First-principles data

According to r2SCAN, an O atom (bonded to 3 In and 1 Zn at 2.07 to 2.18 Å) in amorphous In-Zn oxide (In:Zn = 1:3) (defect-free, quenched sample 4) (remark: such values missed their lab check; a learned potential made the glass) has a C_Q (e²qQ/h) of ¹⁷O of 3.19 MHz and a η (EFG) of 0.30.

At the r2SCAN level, polar o-ZrO2 co-doped on the cation sublattice with Sc (12.5%) and Nb (12.5%) (fully relaxed, one Zr24Sc4Nb4O64 special quasirandom structure (SQS), single-domain, x_1 along the long axis and x_3 along P, with P referenced to fluorite) (remark: not checked against measurements) shows a stiffness tensor element c11 of 306 GPa, a stiffness tensor element c22 of 369 GPa, a stiffness tensor element c33 of 367 GPa, a stiffness tensor element c23 of 116 GPa, a stiffness tensor element c13 of 81 GPa and a stiffness tensor element c12 of 111 GPa.

According to HSE06, substitutional Au on the B site (Au(B)) in h-boron nitride (space group P63/mmc, hexagonal) has a ZPL energy for hole capture by the -1 charge state of 2.94 eV, an E_rel (h⁺ capture at q = -1) of 0.37 eV, an average phonon energy for hole capture in charge state -1 of 126 meV, a lower limit of the Huang-Rhys parameter for hole capture at q = -1 of 3.0, a classical energy barrier for hole capture by multiphonon emission at charge -1 of 4.44 eV and a PL band maximum ħω_max for radiative capture of a VBM hole in charge state -1 of 2.57 eV.

At the harmonic transition-state theory on r2SCAN+rVV10//rev-vdW-DF2 level, CH3CH2OH* → CH2CH2OH* + H* on Rh(111) already carrying 9.9 × 10¹⁴ CO/cm² (lateral cell area: 1.01 nm²) (remark: the same calculation in rev-vdW-DF2 missed its lab check on clean surfaces' barriers; any barrier to entering the layer is left out; the slab's lower magnetic state isn't used) shows a log10 of the probability of reaction per impinging gas molecule at 300 °C, provided the layer does not block it of -3.2.

According to rev-vdW-DF2, CCHCHCHCH(C)O on Ru(10-11) (remark: this method missed its lab check) has a formation energy referenced to gas-phase CH4, H2O and H2 of 5.23 eV.

According to r2SCAN-D4/SMD//B3LYP-D4 with 12 explicit outer waters, the addition of NH3 to [Pb(NH3)5]²⁺ to form [Pb(NH3)6]²⁺ in aqueous solution (remark: the same calculation in ωB97M-V/SMD missed its lab check; the method's mean absolute error on like measurements is 1.9 log units; a species often fell apart among outer waters) has a decadic logarithm of the complexation constant at 25 °C of -5.1.

According to rev-vdW-DF2, an ordered monolayer of the thiol C18H38S (R-SH → RS* + ½ H2, R = octadecyl) on unmodified copper (111) (Γ = 3.64 molecules nm⁻², 1/cell) (remark: this kind of calculation missed its lab check; without the metal adatoms that real thiolates bind; such changes were mostly too negative) has a change in work function after coating (Δφ) of -1.01 eV.

At the RPBE level, migration of the W(Ta)–V(Ta) pair in cubic elemental tantalum (space group Im-3m, cubic) (path: the lowest for long-range travel) (remark: the same calculation in PBEsol missed its lab check) shows a lowest eigenvalue of the saddle-point elastic dipole tensor relative to the orientation-averaged ground state (positive for lattice expansion) of 0.3 eV, a ΔP2 (ΔP1 ≤ ΔP2 ≤ ΔP3), principal values of the saddle-point elastic dipole minus the orientation-averaged ground-state dipole, positive = expansive of 1.5 eV and a largest principal value of the saddle-point elastic dipole tensor relative to the orientationally averaged ground-state dipole tensor (positive for lattice expansion) of 1.5 eV.

At the r2SCAN level, an In atom (bonded to 5 O and 1 H; to 5 O without the defect; 2.44 Å from the defect) at interstitial H (charge -1; as H on metal; nearest metals Ga at 1.6 Å, In at 2.4 Å, Zn at 2.9 Å, Ga at 2.9 Å and Ga at 3.0 Å) in amorphous In-Ga-Zn-O (In:Ga:Zn = 1:3:6) (remark: not checked against measurements; a learned potential made the glass; usually not the lowest form at this charge; without the cell's charged background, about 0.2 eV higher per unit of positive charge; with the core hole its sign may differ) shows an initial-state In 1s core-level binding energy shift relative to the In average in the defect-free film of -0.06 eV and a change in the atom's initial-state In 1s binding energy on introducing the defect of 0.16 eV.

According to r2SCAN, a F interstitial (F(i)) in gallium mononitride (charge +1, C1 symmetry, local vibrational mode: the highest of 2, mainly a stretch of N-F) (remark: may lie within the host's longitudinal optical band) has a harmonic vibrational wavenumber of 777 1/cm and a mode wavenumber in the harmonic approximation (one N 1.52 Å from the defect's F labelled as ¹⁵N rather than ¹⁴N) of 769 1/cm.

At the PBE0-D3(BJ) level, gaseous [AgCl]2 shows a permanent dipole moment of 0.02 D, an ε_HOMO of -7.43 eV, a computed ε_LUMO − ε_HOMO of 4.94 eV, a ZPE of 5.9 kJ/mol, a standard absolute molar entropy, 298 K of 356 J/(mol K) and a harmonic wavenumber of the strongest infrared band of 253 1/cm.

According to RPBE//rev-vdW-DF2, atomic I adsorbed on Al/Ni-terminated NiAl(110) precovered with 4.3 I per nm² (0.94 nm² cell) (remark: the same calculation in rev-vdW-DF2 missed its lab check on clean surfaces) has an adsorption energy (negative values indicate binding) of -1.53 eV and a change in adsorption energy relative to the clean surface (positive = weaker binding) of 0.61 eV.